{"compound": "Y4SnSbS2", "space_group": "P2/m", "system": "-0.8% biaxial strain in the (010) plane", "method": "DFT-r2SCAN", "average DOS within approximately ±0.2 eV of the Fermi level [states/eV per atom]": 0.281, "ΔE vs. the undeformed cell [meV atom⁻¹]": 1.336, "average in-plane stress (σxx + σyy)/2 (tensile > 0) [GPa]": -1.103}
{"compound": "YScGe2O7", "space_group": "C2, monoclinic", "method": "MS1", "remark": "doubtful: it includes the strain energy of another functional's geometry", "E_f [eV/atom]": -2.75}
{"compound": "Au9Zn2", "space_group": "C2/m, monoclinic", "method": "DFT-HSE06", "average DOS within approximately ±0.4 eV of the Fermi level [states/eV per atom]": 0.234}
{"compound": "1T-SiTe2", "system": "uniaxial [1-100] strain of +2.4%", "method": "r2SCAN+D3(BJ)", "average DOS within approximately ±0.2 eV of the Fermi level [states/eV per atom]": 0.396, "Fermi velocity averaged over the Fermi surface [10⁵ m/s]": 4.955, "ΔE vs. the undeformed cell [meV atom⁻¹]": 2.690, "tension-positive uniaxial stress [GPa]": 1.371}
{"compound": "C6H6IAs", "space_group": "P2_1/m, monoclinic", "method": "HISS", "calculated Eg (direct) [eV]": 3.695, "orientationally averaged effective hole mass (harmonic average) [m₀]": 2.631}
{"compound": "TaPtS3Se", "space_group": "P3m1, trigonal", "method": "rVV10", "remark": "without LO-TO splitting", "highest phonon wavenumber at q = 0 (without LO–TO splitting) [cm⁻¹]": 332}
{"compound": "Cs4CdIn2Cl12", "space_group": "R-3m, rhombohedral", "method": "DFT-r2SCAN", "V/N [Å³ per atom]": 30.2}
{"compound": "MnFe8Pt3", "space_group": "Pmmm, orthorhombic", "method": "DFT-r2SCAN", "remark": "not the ground state; doubtful: it relaxed to a cell whose proportions differ from the given one's by over 8%", "average DOS within approximately ±0.4 eV of the Fermi level [states/eV per atom]": 0.601, "spin polarization near EF [%]": -55.54, "Hill shear modulus [GPa]": 52.42, "VRH-averaged elastic modulus E [GPa]": 143.0, "maximum spin magnetic moment on a single atom [μB]": 3.874, "νH": 0.364}
{"compound": "VPtS2Se2", "space_group": "Pm, monoclinic", "method": "HSE06+D3(BJ)", "maximum spin magnetic moment on a single atom [μB]": 1.286}
{"compound": "Zn5SeTe4", "space_group": "I-4", "method": "DFT (LDA)", "calculated band gap [eV]": 1.06}
{"compound": "LiAgSc2Se4", "space_group": "I-4", "method": "r2SCAN+D3(BJ)", "calculated Eg (direct) [eV]": 2.542}
{"compound": "NbCrP", "space_group": "P-62m, hexagonal", "method": "MACE-MPA-0 (machine-learned potential)", "E_f [eV/atom]": -0.75}